Simulation summary

According to HSE06, HgPb3SSe3 (space group Cm) has an elastic Debye temperature of 152.0 K.